First-principles data

* tetragonal strontium ruthenium iridium silicide (SrRuIrSi2) (I-4m2): MVS D(E) averaged from about 0.2 eV below to about 0.2 eV above EF 0.406 states/eV per atom
* cubic MnCoPtAl intermetallic (F-43m), (110) surface plane, film thickness 8.4 Å: PBEsol D(E) averaged from about 0.2 eV below to about 0.2 eV above EF 0.615 states/eV per atom, largest local magnetic moment (spin contribution) 3.636 μ_B
* CoPt2Cu2 (R-3m), (10-11) surface, 9.2 Å film: LDA D(E) averaged from about 0.2 eV below to about 0.2 eV above EF 0.866 states/eV per atom, DOS spin polarization near EF -49.85 %, largest local magnetic moment (spin contribution) 1.901 μ_B
* Ir2Zn2B (P4/mbm): LDA D(E) averaged from about 0.2 eV below to about 0.2 eV above EF 0.384 states/eV per atom
* SrY4Se5 (C2/m), (100) surface, 11.8 Å film: HSE06 D(E) averaged from about 0.2 eV below to about 0.2 eV above EF 0.336 states/eV per atom
* Ir4CoAl5 (P4/mmm): HSE12s D(E) averaged from about 0.2 eV below to about 0.2 eV above EF 0.125 states/eV per atom, DOS spin polarization near EF 15.81 %, largest local magnetic moment (spin contribution) 1.527 μ_B
* CoPtZn2 (Fm-3m), (110) surface, 4.2 Å film: PBEsol D(E) averaged from about 0.2 eV below to about 0.2 eV above EF 1.158 states/eV per atom, DOS spin polarization near EF -66.51 %, largest local magnetic moment (spin contribution) 1.315 μ_B
* VSn2 (P6422), (0001) surface, 4.9 Å film: HSE06 D(E) averaged from about 0.2 eV below to about 0.2 eV above EF 0.451 states/eV per atom, DOS spin polarization near EF -6.87 %, largest local magnetic moment (spin contribution) 3.038 μ_B
* rhombohedral FeCo2Ni intermetallic (R3m), (11-20) surface plane, film thickness 7.4 Å: BLYP D(E) averaged from about 0.2 eV below to about 0.2 eV above EF 1.062 states/eV per atom, DOS spin polarization near EF -70.16 %, largest local magnetic moment (spin contribution) 2.974 μ_B
* Mg2PtPd3 (Cmmm), (010) surface, 12.1 Å film: r2SCAN+SOC (remark: doubtful) D(E) averaged from about 0.2 eV below to about 0.2 eV above EF 0.529 states/eV per atom
* tetragonal ordered In0.6Ga0.4Te0.6Se0.4 (I4/mmm): LDA D(E) averaged from about 0.2 eV below to about 0.2 eV above EF 0.399 states/eV per atom
* sodium titanium sulfide (NaTiS2), (11-20) slab, roughly 10 Å in thickness, outermost Na sites occupied by Li: LDA D(E) averaged from about 0.2 eV below to about 0.2 eV above EF 0.583 states/eV per atom, largest local magnetic moment (spin contribution) 0.004 μ_B
* Sc2PdSi2, (100) film, about 13 Å thick (on the ordered crystal's own axes), with Zr for the outermost Sc: HSE06 D(E) averaged from about 0.2 eV below to about 0.2 eV above EF 0.343 states/eV per atom
* orthorhombic VW2GeSi5 (010) (Fmm2), film thickness 20.4 Å: r2SCAN+rVV10 D(E) averaged from about 0.2 eV below to about 0.2 eV above EF 0.413 states/eV per atom
* rhombohedral ordered Ga0.4Al0.6 (R-3m): HSE06 D(E) averaged from about 0.2 eV below to about 0.2 eV above EF 0.340 states/eV per atom
* MoNi2 (P6/mmm), (10-11) surface, 10.2 Å film: r2SCAN D(E) averaged from about 0.2 eV below to about 0.2 eV above EF 0.945 states/eV per atom